Calculations on gaseous HfMe(NMe2)2 (name: bis(dimethylamido)(methyl)hafnium) with PBE0-D3(BJ)//ωB97X-D3(BJ) (remark: not checked against measurements) yield an IP_vert of 5.78 eV, an adiabatic ionization potential of 5.56 eV, a vertical electron affinity of 0.10 eV, an EA (adiabatic) of 0.12 eV and an anion VDE of 0.22 eV.

With r2SCAN + Boltzmann transport with electron-phonon scattering, we obtain for CaGe in Cmcm (c < a < b setting) (remark: this method missed its lab check) a ρ_ph along the a axis at 295 K of 33.3 μΩ·cm, a b-axis phonon-limited resistivity at 295 K of 70.7 μΩ·cm, an electrical resistivity due to phonon scattering at 295 K, current along c of 24.2 μΩ·cm, a phonon-limited resistivity 3/Tr(σ) at 295 K of 35.1 μΩ·cm and an electron mean free path at 295 K, ρλ/ρ_ph of 8.50 nm.

Calculations on the reaction [C2H2N3]* + HfCp(NMe2)3 → NMe2* + [C2H2N3]Hf(C5H5)(NMe2)2 (HfCp(NMe2)3 = (cyclopentadienyl)tris(dimethylamido)hafnium) at a full inhibitor layer of 1,2,4-triazole (bound by triazole + NH2* → C2H2N3* + NH3; 3.4 per nm²) on amorphous Si3N4 with 4.3×10¹⁴ cm⁻² NH2 and 4.3×10¹⁴ cm⁻² NH (A = 1.16 nm², P = 10 Pa) with transition-state theory on r2SCAN+rVV10 (remark: not checked against measurements; from a constrained structure, not a true saddle; its edge-sharing tetrahedra may be unusually reactive; one patch of a glass that a learned potential made; the separated products may be too high; the slab has a lower form; with estimated vibrations) yield a log₁₀ of the net reaction rate per surface site (s⁻¹) at 150 °C, side reactions ignored of -7.9, a log₁₀ of the net reaction rate per surface site (s⁻¹) at 250 °C, side reactions ignored of -7.2 and a log₁₀ of the net reaction rate per surface site (s⁻¹) at 350 °C, side reactions ignored of -6.6.

Calculations on silicon-on-nickel-site plus nickel monovacancy pair in trinickel silicide in Pm-3m with r²SCAN (remark: this method missed its lab check on diffusion in compounds; uses lower magnetic states in which it wasn't relaxed) yield a migration energy ΔE_m of 1.13 eV and an E_a of diffusion including the defect formation energy, stoichiometric compound at 300 °C of 3.45 eV.

With B2GP-PLYP-D3(BJ)//ωB97X-D3(BJ), we obtain for gaseous CI2 (name: diiodomethylene) (remark: not checked against measurements) a vertical electron affinity of 1.87 eV, an EA (adiabatic) of 2.20 eV and an anion VDE of 2.36 eV.

With optB88-vdW//r2SCAN+rVV10, we obtain for the reaction MeSH → SMe* + H* (by S-H scission; MeSH = methanethiol) on bare molybdenum(110) (surface cell area 1.12 nm²) (remark: r2SCAN+rVV10 missed its lab check on barriers) an activation energy E_a referenced to the adsorbed state of 0.20 eV and a transition-state energy relative to the separated reactants of -1.37 eV.

Calculations on the aqueous cleavage of the Hf-N bond of Hf(OH)3-NH2 (a cluster model of the oxidised surface of a nitride of Hf) by OH⁻ (3 further explicit waters, etchant at 1 mol/L, hydrolysis) with ωB97M-V/C-PCM//B3LYP-D4 (remark: this method missed its lab check; the metal has fewer neighbors than in many solids, so may react far more easily than its film; the metal may hold too few waters; ωB97M-V's barriers on metals are below measured ones) yield a ΔG‡(25 °C, largest rise from reactants or any earlier minimum) of 50.3 kJ/mol and a log10 k (Eyring, per bond, k in s⁻¹, 25 °C, 1 M etchant) of 4.0.

With PBE0-D3(BJ)/SMD//B3LYP-D4, we obtain for the aqueous reaction in which the HO2⁻ anion oxidizes the germanium–tin bond of the GeSn model cluster Ge(OH)3-SnH3 (3 additional explicit water molecules, 1 M etchant, stepwise oxidation) (remark: this method missed its lab check) a Gibbs free energy of the reactant complex relative to the separated reactants at 25 °C of 3.9 kJ/mol, a ΔG of TS1 for Ge-O bond formation at 25 °C with respect to the separate reactants of 20.8 kJ/mol, a free energy ΔG of the reaction intermediate referenced to infinitely separated reactants (adduct, 25 °C) of 8.5 kJ/mol, a Gibbs energy of the second transition state relative to the separated reactants (Sn-O forms, Ge-Sn breaks, O-O breaks and 2 H transfers, 25 °C) of 50.2 kJ/mol and a ΔG of the product complex vs. separated reactants (25 °C) of -337.7 kJ/mol.

With r²SCAN, we obtain for the Σ7 (41-50)[0001] symmetric tilt grain boundary in hcp Zr (remark: this method missed its lab check; r2SCAN puts another bulk phase lower; a lower structure may exist; may depend on the cell's size; the boundary is a wide layer) a GBE (grain boundary energy) of 0.525 J/m^2 and an excess volume per unit area of 0.08 Å.

With scalar-relativistic MP2, we obtain for a single gas-phase pair of neutral Br and Zr atoms (state: lowest found, energy reference: free atoms) (remark: not checked against measurements) a pair interaction energy at an interatomic distance of 0.9 Å of 272.9 eV, a pair interaction energy at an interatomic distance of 1 Å of 180.1 eV, a pair interaction energy at an interatomic distance of 1.1 Å of 120.0 eV, a pair interaction energy at an interatomic distance of 1.2 Å of 80.14 eV, a pair interaction energy at an interatomic distance of 1.3 Å of 53.29 eV and a pair interaction energy at an interatomic distance of 1.4 Å of 34.51 eV.

Calculations on the Si-terminated NbSi2(10-12) slab with Ni substituted at one Si site 1.9 Å below the surface with rev-vdW-DF2 (remark: this method missed its lab check on pure metals) yield an E_sub (Ni replacing Si, vs. solid Si and FM solid Ni) of 1.02 eV and a ΔE_seg (this site minus the equivalent site at 4.1 Å depth) of -0.26 eV.

With r2SCAN with HSE06 band edges + a hydrogenic model with r2SCAN's band mass, we obtain for a bromine-on-nitrogen substitution in tantalum(V) nitride in Cmcm (8f site, 3-fold Ta coordination, ⟨d⟩ = 2.01 Å) a (2+/+) defect level above the top of the valence band of 2.26 eV, a (2+/+) defect level below the bottom of the conduction band of 0.01 eV, a (+/0) defect level above the top of the valence band of 2.27 eV and a (+/0) defect level below the bottom of the conduction band of 0.00 eV.